DFT results

- K2PrI5 (#62): r2SCAN+rVV10 first-neighbor distance r(Pr–I) 3.19 Å, first-neighbor distance r(K–I) 3.55 Å
- ScSeCl (#131): r2SCAN+rVV10 first-neighbor distance r(Sc–Cl) 2.50 Å, first-neighbor distance r(Sc–Se) 2.68 Å
- SrFePoO6 (#5): r2SCAN+U first-neighbor distance r(Fe–O) 1.87 Å, first-neighbor distance r(Po–O) 2.00 Å, first-neighbor distance r(Sr–O) 2.54 Å
- La2AgZn3Al4 (#115): DFT-r2SCAN first-neighbor distance r(Zn–Al) 2.52 Å, first-neighbor distance r(Ag–Al) 2.59 Å, first-neighbor distance r(La–Zn) 3.30 Å
- Fe4Ir (#87): DFT-r2SCAN shortest Fe–Fe distance 2.50 Å, first-neighbor distance r(Fe–Ir) 2.56 Å
- Ba2Mg (#123): DFT-r2SCAN first-neighbor distance r(Ba–Mg) 3.79 Å, shortest Ba–Ba distance 4.36 Å
- Sr2PtAu3Sn4 (#115): DFT-r2SCAN first-neighbor distance r(Au–Sn) 2.69 Å, first-neighbor distance r(Pt–Sn) 2.71 Å, first-neighbor distance r(Sr–Pt) 3.54 Å
- CaGaSi (#109): DFT-r2SCAN first-neighbor distance r(Ga–Si) 2.38 Å, first-neighbor distance r(Ca–Ga) 3.19 Å
- KAgScCl6 (C2): r2SCAN+rVV10 first-neighbor distance r(Sc–Cl) 2.41 Å, first-neighbor distance r(Ag–Cl) 2.46 Å, first-neighbor distance r(K–Cl) 3.08 Å
- Rb2Pb2TeO6 (#12): DFT-r2SCAN first-neighbor distance r(Te–O) 1.91 Å, first-neighbor distance r(Pb–O) 2.38 Å, first-neighbor distance r(Rb–O) 2.78 Å
- FrAmBr6 (#166): r2SCAN+rVV10 first-neighbor distance r(Am–Br) 2.70 Å, first-neighbor distance r(Fr–Br) 3.83 Å
- Ca2W2N5 (#12): DFT-r2SCAN first-neighbor distance r(W–N) 1.77 Å, first-neighbor distance r(Ca–N) 2.32 Å